DFT results

compound; space group; system; method; plasma frequency (r2SCAN, with any SOC correction) [eV]
HfZrN2 (hafnium zirconium nitride); P4/mmm; spin-orbit: if heavy; the bands' velocities (r2SCAN, with PBEsol's spin-orbit correction); 8.94
Rb3Au3Zn4 intermetallic; P-3m1; spin-orbit: if heavy; the bands' velocities (r2SCAN, with PBEsol's spin-orbit correction); 4.31
LuScPd4Ag4 intermetallic; Amm2; spin-orbit: if heavy; the bands' velocities (r2SCAN, with PBEsol's spin-orbit correction); 3.77
Hf2BeB3 (hafnium beryllium boride); P-6m2; spin-orbit: if heavy; the bands' velocities (r2SCAN, with PBEsol's spin-orbit correction); 6.06